Within DD-r2SCANH with spin-orbit coupling, K2BaSnTe4 (potassium barium tin telluride) [I-42m] is found to have an excess of the least direct gap over the band gap by DD-r2SCANH of 0.03 eV. Ca4PBr5 [C2/m] was studied in DD-r2SCANH with spin-orbit coupling, where its excess of the least direct gap over the band gap by DD-r2SCANH equals 0.03 eV. Within DD-r2SCANH with spin-orbit coupling, Ba3In2I8 [C2] is found to have an excess of the least direct gap over the band gap by DD-r2SCANH of 0.10 eV. Within DD-r2SCANH with spin-orbit coupling, Ge2SiH [R-3m] is found to have an excess of the least direct gap over the band gap by DD-r2SCANH of 0.00 eV. Within DD-r2SCANH, Ca3PN [Pm-3m] is found to have an excess of the least direct gap over the band gap by DD-r2SCANH of 0.00 eV. InLiGeS4 [Imma] was studied in DD-r2SCANH with spin-orbit coupling, where its excess of the least direct gap over the band gap by DD-r2SCANH equals 0.04 eV. Within DD-r2SCANH with spin-orbit coupling, KIO3 [Cm] is found to have an excess of the least direct gap over the band gap by DD-r2SCANH of 0.00 eV. SrBaNH [R3m] was studied in DD-r2SCANH with spin-orbit coupling, where its excess of the least direct gap over the band gap by DD-r2SCANH equals 0.07 eV. Within DD-r2SCANH with spin-orbit coupling, MoO3 (molybdenum oxide) [P31m] is found to have an excess of the least direct gap over the band gap by DD-r2SCANH of 0.35 eV. InPb2SbO6 [R3] was studied in DD-r2SCANH with spin-orbit coupling, where its excess of the least direct gap over the band gap by DD-r2SCANH equals 0.83 eV. GaSbO3 [Pc] was studied in DD-r2SCANH with spin-orbit coupling, where its excess of the least direct gap over the band gap by DD-r2SCANH equals 0.00 eV. Within DD-r2SCANH, Si17N21 [C2/m] is found to have an excess of the least direct gap over the band gap by DD-r2SCANH of 0.48 eV. CaLi2SiO4 [Pmn21] was studied in DD-r2SCANH, where its excess of the least direct gap over the band gap by DD-r2SCANH equals 0.26 eV. Within DD-r2SCANH with spin-orbit coupling, Ba2CaCl6 [P-62m] is found to have an excess of the least direct gap over the band gap by DD-r2SCANH of 0.00 eV. Within DD-r2SCANH with spin-orbit coupling, LaSe2 (lanthanum selenide) [P21/c] is found to have an excess of the least direct gap over the band gap by DD-r2SCANH of 0.55 eV. InAl3B4O12 [R32] was studied in DD-r2SCANH with spin-orbit coupling, where its excess of the least direct gap over the band gap by DD-r2SCANH equals 0.08 eV. K2TiS3 (potassium titanium sulfide) [Cmcm] was studied in DD-r2SCANH, where its excess of the least direct gap over the band gap by DD-r2SCANH equals 0.00 eV. Within DD-r2SCANH with spin-orbit coupling, RbTaO3 (rubidium tantalum oxide) [Amm2] is found to have an excess of the least direct gap over the band gap by DD-r2SCANH of 0.60 eV. beta-Sb2O3 was studied in DD-r2SCANH with spin-orbit coupling, where its excess of the least direct gap over the band gap by DD-r2SCANH equals 0.00 eV. Sr3(BO3)2 [R-3c] was studied in DD-r2SCANH with spin-orbit coupling, where its excess of the least direct gap over the band gap by DD-r2SCANH equals 0.04 eV. Within DD-r2SCANH with spin-orbit coupling, KLiZnS2 (potassium lithium zinc sulfide) [I-4m2] is found to have an excess of the least direct gap over the band gap by DD-r2SCANH of 0.04 eV. Within DD-r2SCANH with spin-orbit coupling, Cs2Pb2O3 (cesium lead oxide) [I213] is found to have an excess of the least direct gap over the band gap by DD-r2SCANH of 0.00 eV. Within DD-r2SCANH, Si2B3ON5 [Cm] is found to have an excess of the least direct gap over the band gap by DD-r2SCANH of 0.15 eV. Lu2Sn2O7 (lutetium tin oxide) [Fd-3m] was studied in DD-r2SCANH with spin-orbit coupling, where its excess of the least direct gap over the band gap by DD-r2SCANH equals 0.00 eV. Within DD-r2SCANH with spin-orbit coupling, PbLi2SiO4 [Pmn21] is found to have an excess of the least direct gap over the band gap by DD-r2SCANH of 0.07 eV. Cs2KCuO2 (cesium potassium copper oxide) [P42/mnm] was studied in DD-r2SCANH with spin-orbit coupling, where its excess of the least direct gap over the band gap by DD-r2SCANH equals 0.08 eV. Within DD-r2SCANH, Ca(SCN)2 [P-4m2] is found to have an excess of the least direct gap over the band gap by DD-r2SCANH of 0.13 eV. CsTlCl2 (cesium thallium chloride) [Fm-3m] was studied in DD-r2SCANH with spin-orbit coupling, where its excess of the least direct gap over the band gap by DD-r2SCANH equals 0.31 eV. cotunnite-type PbBr2 was studied in DD-r2SCANH with spin-orbit coupling, where its excess of the least direct gap over the band gap by DD-r2SCANH equals 0.11 eV. Within DD-r2SCANH with spin-orbit coupling, BaAg2SiS4 [I222] is found to have an excess of the least direct gap over the band gap by DD-r2SCANH of 0.27 eV. Within DD-r2SCANH with spin-orbit coupling, CaBrCl [Pmn21] is found to have an excess of the least direct gap over the band gap by DD-r2SCANH of 0.00 eV. Within DD-r2SCANH with spin-orbit coupling, Sr3KH3I4 [Pmm2] is found to have an excess of the least direct gap over the band gap by DD-r2SCANH of 0.00 eV.